HSE06 run on KSb2Se4 (P-1) finished: calculated minimum direct band gap = 2.01 eV
HSE06 run on CaGeTe2 (Pm) finished: calculated minimum direct band gap = 1.41 eV
HSEsol run on BaZnS2 (Pnma) finished: calculated minimum direct band gap = 2.76 eV, density = 4.59 g/cm^3, energy relative to competing phases = 33 meV/atom
HSE06 run on BiPdSbO6 (P312) finished: calculated minimum direct band gap = 2.58 eV
PBE0 run on delta-SrSiO3 finished: calculated minimum direct band gap = 6.93 eV, calculated energy gap including spin-orbit interaction = 6.93 eV, density = 3.81 g/cm^3, energy relative to competing phases = 20 meV/atom; vs experiment: SrSiO3 (hexagonal SrSiO3): density = 3.65 g/cm³ (single crystal)
HSE06 run on Mg3BiSb (P3m1) finished: calculated minimum direct band gap = 0.97 eV, density = 4.98 g/cm^3, energy relative to competing phases = 8 meV/atom
HSE06 run on GaSiO3 (C2/c) finished: calculated minimum direct band gap = 4.27 eV
HSE06 run on BaHo2PdO5 (P4/mbm) (remark: 4f levels left out) finished: calculated minimum direct band gap = 4.02 eV, calculated energy gap including spin-orbit interaction = 3.85 eV
HSE06+D3 run on Pb2SeI2 (R-3m) finished: calculated minimum direct band gap = 1.76 eV, calculated energy gap including spin-orbit interaction = 1.04 eV, density = 7.12 g/cm^3, energy relative to competing phases = 9 meV/atom
HSE06 run on La3CuGeSe7 (P63) finished: calculated minimum direct band gap = 2.22 eV; vs experiment: band gap = 2.0 eV (hexagonal, approximate value)
HSE06 run on Na2MoO4 (Fd-3m) finished: calculated minimum direct band gap = 6.16 eV, calculated energy gap including spin-orbit interaction = 6.13 eV, density = 3.61 g/cm^3, energy relative to competing phases = -107 meV/atom; vs experiment: optical gap = 4.57 eV (absorption edge from [F(R)hv]^2 plot, UV-Vis diffuse reflectance), density = 3.6 g/cm³ (cubic, H1_1 type)
HSE06 run on Hg2BeTe3 (Cmc21) finished: calculated minimum direct band gap = 1.22 eV
r2SCANh run on PbGa2O5 (Cmcm) finished: calculated minimum direct band gap = 2.41 eV, density = 7.19 g/cm^3, energy relative to competing phases = 95 meV/atom
HSE06 run on Sc4In2O9 (P-3c1) finished: calculated minimum direct band gap = 5.47 eV
HSE06 run on LaHfSbO6 (P312) finished: calculated minimum direct band gap = 5.30 eV, density = 6.86 g/cm^3, energy relative to competing phases = 31 meV/atom
HSE06 run on CoGa2O4 (Fd-3m) finished: calculated minimum direct band gap = 3.74 eV, calculated energy gap including spin-orbit interaction = 3.57 eV; vs experiment: band gap = 3.55 eV (spinel)
r2SCANh run on CuBSeS (Cc) finished: calculated minimum direct band gap = 2.27 eV, calculated energy gap including spin-orbit interaction = 2.26 eV, density = 5.00 g/cm^3, energy relative to competing phases = 10 meV/atom
HSE06 run on PdTiF6 (R-3) finished: calculated minimum direct band gap = 4.15 eV, calculated energy gap including spin-orbit interaction = 4.02 eV
HSE06 run on Li3PaO4 (I4/mmm) finished: calculated minimum direct band gap = 5.23 eV, density = 6.18 g/cm^3, energy relative to competing phases = -11 meV/atom
HSE06 run on ScInS3 (Cmc21) finished: calculated minimum direct band gap = 2.78 eV
HSE06 run on Ca2Ti3O8 (C2/m) finished: calculated minimum direct band gap = 4.69 eV, density = 3.67 g/cm^3, energy relative to competing phases = -5 meV/atom
HSE06 run on CsPt2S3 (R-3m) finished: calculated minimum direct band gap = 2.21 eV
HSE06 run on KNdW2O8 (C2/m) (remark: 4f levels left out) finished: calculated minimum direct band gap = 5.24 eV, calculated energy gap including spin-orbit interaction = 5.16 eV
HSE06 run on CsTlSiS3 (C2/m) finished: calculated minimum direct band gap = 3.68 eV